{"compound": "AuK2Sb", "space_group": "Cmcm", "system": "carriers: electrons", "method": "PBEsol, with the gap widened to HSE06's", "ion-clamped dielectric constant (Eg increased to the HSE06 value)": 7.0, "static relative permittivity εr with the bandgap opened to match HSE06": 12.8}
{"compound": "4H-I2Pb", "system": "carriers: holes", "method": "PBEsol, with the gap widened to HSE06's", "ion-clamped dielectric constant (Eg increased to the HSE06 value)": 5.5, "static relative permittivity εr with the bandgap opened to match HSE06": 17.8}
{"compound": "CaCu2S2", "space_group": "P-3m1", "method": "PBEsol, with the gap widened to HSE06's", "ion-clamped dielectric constant (Eg increased to the HSE06 value)": 7.0, "static relative permittivity εr with the bandgap opened to match HSE06": 13.5}
{"compound": "inverse perovskite H3LiSr", "system": "carriers: holes", "method": "PBEsol, with the gap widened to HSE06's", "ion-clamped dielectric constant (Eg increased to the HSE06 value)": 4.3, "static relative permittivity εr with the bandgap opened to match HSE06": 15.2}